Calculated properties

| formula | space group | system | functional | remark | result |
|---|---|---|---|---|---|
| otherwise H-terminated Si(110) | - | band of the scissor of BH2 bonded to two Ge (one mode per cell) at the reacting site after the step B2H6(g) → BH3* + BH3(g) (at two bonded surface atoms (bare Ge and bare Ge)), cell area 1.3 nm² | r2SCAN+rVV10 | not checked against measurements; the product may have lower forms | surface-normal component of the infrared intensity per cell 32 km/mol |
| activated complex through which CoCl2 and Si2H6 exchange ligands in the gas phase to form CoHCl and SiH3SiH2Cl | - | S = 3/2 | ωB97X-D3(BJ) | - | Co-H Mayer bond order (extra bond between the reactants) 0.24; net Hirshfeld charge on the first reactant moiety -0.11 e; excess of spin-up over spin-down electrons on the first reactant's atoms 2.80 |
| 2H-MoS2 | P63/mmc | N on S's site next to N on S's site, 2H polytype, at the measured lattice, charge 0, D3h symmetry, atom: one of the defect's two N, with 1 N and 3 Mo as neighbours | r2SCAN meta-GGA | the structure may be metastable in r2SCAN | highest single-atom vibrational wavenumber with all other atoms frozen 639 1/cm; ν̃_E (intermediate-stiffness axis, all other atoms fixed) 636 1/cm; Einstein wavenumber along the softest principal axis (all other atoms fixed) 590 1/cm |
| third transition state for Si–Ge bond cleavage in Si(OH)3-Ge(GeH3)3 (SiGe cluster model) by HF in water | - | 3 further explicit waters, etchant at 1 mol/L, associative path; at this point: H transfer | B3LYP-D4/C-PCM | - | Si–Ge distance to the leaving group 4.499 Å; imaginary frequency magnitude 1377 1/cm |
| amorphous SiO2 slab bearing 4.1 OH per square nanometer of surface | - | band of the bend of OH bonded to Si (the highest in wavenumber of 3 such; one mode per cell) at the reacting site before the step O-H* + SiMe3(NC4H8) → O-SiMe2(NC4H8)* + CH4, cell area 1.5 nm² | r2SCAN+rVV10 | not checked against measurements; one small patch, and a learned potential made the glass | surface-normal component of the infrared intensity per cell 12 km/mol |
| clean GaN(10-10) surface | - | ordered monolayer of the sulfonic acid C18H38O3S (R-SO3H → RSO3* + H*, R = octadecyl, H* on a surface anion), coverage 4.06 molecules nm⁻², 2 per surface cell | rev-vdW-DF2 | this kind of calculation missed its lab check | film thickness from the topmost atom of the uncoated substrate to the topmost atom of the monolayer, ignoring hydrogen 19.1 Å |
| clean monoclinic ZrO2(-111) slab | - | surface Zr atom (bonded to 6 O, and to N of the adsorbate; 0.9 Å below the adsorbate-free surface's top heavy atom; one of 2 alike) beside intact adsorbed Ti(NMe2)4, θ = 0.75 nm⁻² | HSE06 ΔSCF on r2SCAN+rVV10 geometries | its lab check passed, but had no case like this; its calibration, in a metal, may not carry over; less sure for a transition metal in a compound | Zr 3d5/2 BE (vs. E_vac of the adsorbate-free surface, one-point calibration to experiment) 186.44 eV |
| indium gallium oxide (amorphous, 3 In per 1 Ga) | - | O atom (bonded to 4 In; 2.99 Å from the defect) at an O vacancy (charge +2; the missing O was bonded to 4 In; nearest metals In at 2.2 Å, In at 2.4 Å, In at 2.7 Å, In at 2.7 Å and In at 3.3 Å) | r2SCAN meta-GGA | such values missed their lab check; a learned potential made the glass; includes a lasting rearrangement of the glass | C_Q(¹⁷O) -3.76 MHz; η (EFG) 0.70 |
| gaseous Se(NH2)(OtBu) | - | name: amido(tert-butoxo)selenium | binary-encounter-Bethe (BEB) theory on G0W0 levels//ωB97X-D3(BJ) | not checked against measurements | ⟨σ_ion v⟩ for Maxwellian electrons at kT_e = 2 eV 6.3e-16 m³/s; ⟨σ_ion v⟩ for Maxwellian electrons at kT_e = 3 eV 4.6e-15 m³/s; ⟨σ_ion v⟩ for Maxwellian electrons at kT_e = 5 eV 2.8e-14 m³/s; ⟨σ_ion v⟩ for Maxwellian electrons at kT_e = 10 eV 1.4e-13 m³/s |
| PtCl2(CO)2 + SiF4 → PtClF(CO)2 + SiClF3 (gas-phase ligand exchange) | - | - | ωB97X-D3(BJ) | - | entropy of activation at 298 K with respect to the free reactants (singlet channel, 1 bar standard state) -168.3 J/(mol K); zero-point energy correction to the activation enthalpy from separated reactants (singlet pathway) 1.4 kJ/mol |
| one adsorbed Bi atom on an Pd(111) substrate | - | - | r2SCAN+rVV10 | this method missed its lab check on barriers; the slab's magnetism may be an artefact | Ed (hopping, easiest direction) 0.119 eV |
| indium zinc oxide (amorphous, 5 In per 1 Zn) | - | O atom (bonded to 4 In; 2.97 Å from the defect) at interstitial H (charge -1; as a hydroxyl; nearest metals In at 2.6 Å, In at 2.7 Å, In at 2.7 Å, In at 3.0 Å and In at 3.1 Å) | r2SCAN meta-GGA | such values missed their lab check; a learned potential made the glass; it may ionize in a larger cell; metals trap two of the electrons, and in HSE06 such forms are almost never as stable as charge +1; includes a lasting rearrangement of the glass | C_Q(¹⁷O) -2.00 MHz; η (EFG) 0.82 |
| cubic copper | #225 | Zn_Cu–Cl_Cu defect pair, separated by 3.60 Å, their lattice sites by 3.57 Å, 4 host atoms adjacent to both, 108-site supercell | r2SCAN meta-GGA | this method missed its lab check on indium's pairs in Cu and Ag | pair binding energy (positive when binding is favorable) 0.004 eV |
| Ge DB backed by three Ge atoms near the Ge(001)/SiO2 interface | - | 0.7 Å into the Ge from interface 1, total charge 0, reaction: Ge• + NH3 → Ge-NH2 + H | r2SCAN+rVV10 | one path at one site in one model; the released atom ends up bonded, not free; the bonds that change differ from those named; the end differs between HSE06 and r2SCAN; not checked against measurements | reverse barrier 0.92 eV |
| bare W(110) | - | C atom (in C8H21N2Si; bonded to 2 H, N and C; C-N 1.46 Å, C-C 1.52 Å; one of 2 alike) of reacted SiH2(NEt2)2 (split into C8H21N2Si (on W) and H (on W)), coverage 0.67 per nm² | RPBE ΔSCF on r2SCAN+rVV10 geometries | not checked against measurements; other products may be lower; the hole is probably overscreened in this small cell; a charge-transfer final state, so the main line may lie higher | core-level C 1s binding-energy shift (relative to C bonded to 2 H, N and C in gaseous SiH2(NEt2)2, after adding the adsorbate-free surface's work function) -0.39 eV |
| aluminium nitride | - | Sc_{Al}–C_{N} center, charge 0, spin 1/2, about C3v symmetry, nucleus: N with 4 Al at 1.88 to 1.90 Å, 2.93 Å from the atom with the most spin, mean of 3 alike | PBEsol on HSE06 geometries | - | isotropic ¹⁴N hfcc 4.83 MHz; ¹⁴N anisotropic hyperfine constant b (A∥ = a + 2b) 2.91 MHz; CQ(¹⁴N) -0.16 MHz; Voronoi spin population of the atom 0.055 electrons |
| monoclinic HfO2(001) sandwiched between Ti3AlC(001) electrodes | - | Ti atom (bonded to 2 C at 2.02 Å, 1 F at 2.14 Å and 2 Al at 2.77 to 2.88 Å; bonded to the added F; 2.1 Å into the electrode from the electrode's other outer plane) at interstitial F (4.1 Å into the electrode from the electrode's outer plane) in a stack | r2SCAN ΔSCF | atoms' shifts narrowly missed their lab check; one small model of the interface; the stack's own moments are left out | Ti 2p3/2 BE (vs. EF, calibrated to one measured line) 454.25 eV; Ti 2p binding energy shift with respect to the average peak position within the electrode without the defect 0.07 eV |
| In-Ga-Zn oxide (amorphous, 3:2:1 metal atomic ratio) | - | O vacancy with one H 2.8 Å away (charge 0; as H on metal; the missing O was bonded to 1 In, 1 Ga and 2 Zn; the metals nearest to the vacant site are Ga at 2.0 Å, In at 2.0 Å, Zn at 2.2 Å, Zn at 2.5 Å and In at 3.6 Å) | HSE06 on r2SCAN geometries | not checked against measurements; a learned potential made the glass; it may ionize in a larger cell; this form is never the stable one in HSE06 | rms EPR linewidth ΔB_rms (whole pattern, In, Ga and H hyperfine structure) 230.2 mT; rms width of the whole ESR spectrum from In, Ga and H hyperfine coupling with the dominant nucleus omitted 32.1 mT; unpaired-spin participation ratio relative to the cell size (about 170 atoms) 0.052 |
| In-Ga-Zn oxide (amorphous, 5:1:6 metal atomic ratio) | - | Zn atom (bonded to 4 O; 3.17 Å from the defect) at an O vacancy (charge +2; the missing O was bonded to 2 In and 2 Zn; nearest metals Zn at 2.1 Å, In at 2.2 Å, In at 2.3 Å, Zn at 2.4 Å and Zn at 3.2 Å) | HSE06 on r2SCAN geometries | such values missed their lab check; a learned potential made the glass; the sign means little, as η is near 1 | C_Q(⁶⁷Zn) -28.4 MHz |
| wurtzite AlN with Ca on 8.33% of the cation sites and Ti on 8.33% of the cation sites | - | (0001) film at -3% biaxial strain, one quasi-random Al40Ca4Ti4N48 cell, uniform polarization reversal through the layered hexagonal structure | DFT-LDA | not checked against measurements | energy barrier for polarization reversal 580.0 meV per formula unit; end-point energy difference of the switching path (final minus initial) at fixed dopant arrangement 12.6 meV per formula unit; switched charge density along c divided by two (Ps) 143.4 μC/cm2 |
| AP-stacked CdI2-type ZnBr2-on-ZrSe2 bilayer in the AbC AcB registry | - | stacking sequence read from the bottom up, capital letters denote anions, lattice-matched by strain | HSE06-D3(BJ) on r2SCAN+rVV10 geometries | not checked against measurements | electrostatic potential jump from the vacuum below to the vacuum above 91.9 mV |
| cubic ordered Ga0.875Al0.125As | #216 | Ta_{Al} center, alloy with ordered site occupancies | HSE06 hybrid DFT | spin-orbit coupling matters here, and is left out; less sure for a partly filled d or f shell | E(0/1+) - E_VBM 0.62 eV; E_CBM - E(0/1+) 0.86 eV |
| RuAl bicrystal (CsCl structure type) with Al atoms replaced by Ti at its Σ9 (221)[1-10] symmetric tilt boundary | - | boundary loaded with 3.75 solute atoms per nm² | PBEsol + Landauer transport | the same calculation in r2SCAN missed its lab check on pure metals' clean boundaries; the solute hardly binds there; the solute's site lies off the boundary plane; may not be converged | excess specific resistance relative to the clean boundary 0.184 fΩ m²; resistance-area product 1.00 fΩ m²; mean probability of electron backscattering at the interface 58.1 %; area-normalized Landauer conductance 0.5787 ×10¹⁵ S/m² |
| amorphous In-Ga-Zn oxide (In:Ga:Zn = 3:1:1) | - | O atom (bonded to 4 In; 3.84 Å from the defect) at an O vacancy with one H 2.2 Å away (charge -1; as H on metal; the missing O was bonded to 2 In and 1 Zn; the metals nearest to the vacant site are In at 1.6 Å, Zn at 1.7 Å, In at 2.4 Å, Ga at 3.3 Å and In at 3.5 Å) | HSE06 on r2SCAN geometries | such values missed their lab check; a learned potential made the glass; it may ionize in a larger cell; metals trap two of the electrons, and in HSE06 such forms are almost never as stable as charge +1 | C_Q(¹⁷O) -2.07 MHz |
| transition state of the gas-phase abstraction Rh(MeCp)(chd) + OH → Rh(cyclo[CH2CHCHCHCHCH])(MeCp) + H2O | - | doublet path; chd: 1,3-cyclohexadiene | ωB97X-D3(BJ) | - | distance between the C and H atoms of the bond being broken 1.37 Å; C-H Mayer bond order (breaking bond) 0.51; length of the forming O–H bond 1.23 Å; Mayer's bond order for the nascent oxygen-hydrogen bond 0.45 |
| hexagonal boron nitride | #194 | layered hexagonal, tensile strain along [10-10], remaining stress components relaxed to zero | r2SCAN+rVV10 | - | lateral strain normal to both the tensile axis and [-12-10] at 15% elongation -2.2 %; lateral strain normal to both the tensile axis and [-12-10] at 17.5% elongation -1.9 %; lateral strain normal to both the tensile axis and [-12-10] at 20% elongation -2.2 %; lateral strain normal to both the tensile axis and [-12-10] at 22.5% elongation -3.0 % |
| a-MgSiO3 | - | one N2 molecule, lowest-energy interstitial site of one cell, centre 2.5 Å from the nearest pristine host atom, shortest contact with the host N···Mg 2.44 Å | r2SCAN+rVV10 | not checked against measurements; a learned potential made the glass; bonds of the glass change | E_sol (vs. free gas, < 0 if bound) 0.01 eV; ZPE correction to E_sol 0.05 eV |
| hexagonal indium mononitride | #186 | wurtzite, uniaxial tension along [10-10], all other stress components relaxed | r2SCAN meta-GGA | - | true stress at 15% tensile strain 22.5 GPa; true stress at 16.2% tensile strain 23.3 GPa; true stress at 16.9% tensile strain 23.6 GPa; true stress at 17.2% tensile strain 23.2 GPa |
| extra O atom at an interstitial site near the amorphous HfO2/amorphous In2O3 interface | - | 3.4 Å from interface 2 in a-HfO2, coordinated by 3 Hf and 1 O in the 0 charge state and by 3 Hf in the -2 charge state | HSE06 hybrid DFT | one site in one model; one charge is only metastable; this method missed its lab check; includes rebonding | ΔQ (0/-1) 6.1 amu^½ Å |
| Ta4N3 | I4/mmm | interstitial Ir, vacancy-ordered rock-salt structure | r2SCAN meta-GGA | not checked against measurements; the ideal crystal is unstable in this method | E_sol(Ir) vs. bulk Ir 5.28 eV |
| O dangling bond (backed by two Al) with F in place of the O near the interface of amorphous Al2O3 on monolayer MoS2 | - | z = 2.1 Å into amorphous Al2O3, with z = 0 at interface 2 | HSE06+D3(BJ) | one site in one model; shallow levels aren't counted | stable charge state q for all Fermi levels in the gap of the MoS2 monolayer 0.00 e |
| ZrB2 | P6/mmm | Rh on Zr's site, rich limits set by the pure elements or spontaneous vacancies, ignoring other compounds | RPBE on r2SCAN geometries | not checked against measurements; may not be converged with the cell's size | Rh impurity formation energy in the Zr-rich limit, referenced to bulk Rh 4.44 eV; Rh impurity formation energy in the B-rich limit, referenced to bulk Rh 1.46 eV |